## Al3 As1 In1 P2 Sb1 in Amm2, no. 38
r2SCAN0 results
ΔH_mix relative to InAl3P2As2 (Amm2) and InAl3P2Sb2 (Amm2): 33.79 meV per atom